Computed values

- CsRbO (F-43m): r²SCAN electron effective mass m* 0.36 mₑ
- PbSi5N8 (Pm): GFN1-xTB (tight binding) (remark: doubtful) electron effective mass m* 1.61 mₑ
- InCu2ScO4 (C2/m), uniaxial strain ∥ [001]: +1.5%: GGA-PBEsol electron effective mass m* 0.51 mₑ
- Ti3PbBa2O9 (P4/mmm), at a pressure of 5 GPa: GGA-PBE electron effective mass m* 0.63 mₑ
- ordered Hf0.75Zr0.25O2 (Amm2), same cell size and shape as Hf3TiO8: DFT-LDA electron effective mass m* 0.95 mₑ
- Nb2TaLi3O9 (Cmmm): DFT-LDA electron effective mass m* 0.39 mₑ
- CsAu2Br3 (Cmcm): optB88-vdW electron effective mass m* 0.41 mₑ
- MoW2S4Se2, free-standing 2D crystal, isotropic in-plane strain of +2%: GFN1-xTB (tight binding) electron effective mass m* 0.45 mₑ
- Sc4N3F3 (C2), uniaxial strain ∥ [100]: -2%: GGA-PBEsol electron effective mass m* 1.99 mₑ
- Mg3HgSTe3 (Pmm2), -1% uniaxial strain along [100]: vdW-DF2 electron effective mass m* 0.16 mₑ
- NaCl-type SrO: r²SCAN electron effective mass m* 0.51 mₑ [lab value: electron mass = 0.77 m_e (polaron, Hall mobility)]
- Al2InSb3 (P3m1): r²SCAN (remark: doubtful) electron effective mass m* 0.08 mₑ
- α-MgSO4: GGA-PBEsol electron effective mass m* 0.50 mₑ
- Ga6P4SbAs (Cm): GGA-PBEsol electron effective mass m* 0.09 mₑ
- ordered Sn0.5Si0.25Ge0.25O2 (Immm), +3% (001) biaxial strain: r²SCAN electron effective mass m* 0.19 mₑ
- SnSiO4 (F222): PBE+D3(BJ) electron effective mass m* 0.61 mₑ
- MgHgIn4S8 (F-43m): r²SCAN electron effective mass m* 0.12 mₑ
- ordered Mg0.2Cd0.4Zn0.4S (R3m), at a pressure of 4 GPa: rVV10+U electron effective mass m* 0.18 mₑ
- 33R-SiC (R3m), -1% uniaxial strain along [1-100]: GFN1-xTB (tight binding) electron effective mass m* 0.58 mₑ [lab value: unstrained SiC (phase not stated): electron mass = 0.6 m_e (mean value)]
- Ta2ScYO8 (P2): GGA-PBE (remark: doubtful) electron effective mass m* 1.85 mₑ
- InGa7Se7S (P3m1), +1.5% shear strain between [1-100] and [0001]: r²SCAN+D3(BJ) electron effective mass m* 0.16 mₑ
- K2HgSiSe4 (I-4): PBE+D3(BJ)+U electron effective mass m* 0.31 mₑ
- ordered AlTe0.5Se0.5 (P3m1): r²SCAN+D3(BJ) electron effective mass m* 0.65 mₑ
- ordered CuIn0.5Al0.5O2 (P-3m1): RPBE electron effective mass m* 0.47 mₑ